First-principles data

crystal; space group; functional; result
ordered BeZn₀.₅Cd₀.₅S₂; Pm, no. 6; MACE-MPA-0 (machine-learned potential); "shear modulus (Hill average) 35.68 GPa; Young's modulus (Hill average) 91.82 GPa; Poisson's ratio (Hill average) 0.287; longitudinal speed of sound in a polycrystal 5.685 km/s; transverse speed of sound in a polycrystal 3.109 km/s; elastic Debye temperature 392.2 K"
Ca2AgAl7; P-4m2; PET-MAD-S 1.6 (machine-learned potential); "shear modulus (Hill average) 30.16 GPa; Young's modulus (Hill average) 77.62 GPa; elastic constant C11 93.03 GPa; elastic constant C12 34.03 GPa; elastic constant C13 45.35 GPa; elastic constant C33 117.0 GPa"